formula & space group & case & functional & remark & ε$_{s}$ \\
\hline
calcium silver aluminum sulfide Ca$_{2}$AgAlS$_{4}$ & I$\bar{4}$2m, #121 & - & r2SCAN & - & 7.1 \\
Ga$_{2}$GeTe & I$\bar{4}$2d, #122 & - & r2SCAN & doubtful & 16.5 \\
BaSrS$_{2}$O$_{8}$ & R$\bar{3}$, #148 & - & PBEsol & - & 9.2 \\
TlSbTeO$_{6}$ & P312, #149 & -2% (0001) biaxial strain & PBEsol & - & 11.2 \\
aluminum gallium oxide Al$_{3}$GaO$_{4}$ & P1, #1 & uniaxial strain ∥ [001]: +2.4%, transverse dimensions constant & r2SCAN & - & 6.8 \\
lanthanum lutetium sulfide LaLuS$_{3}$ & Cmcm, #63 & - & PBEsol & doubtful & 18.8 \\
potassium indium chloride K$_{3}$InCl$_{6}$ & R$\bar{3}$, #148 & - & PBEsol & - & 6.1 \\
strontium titanium tin oxide Sr$_{4}$TiSnO$_{8}$ & C2/m, #12 & - & LDA+U & - & 23.2 \\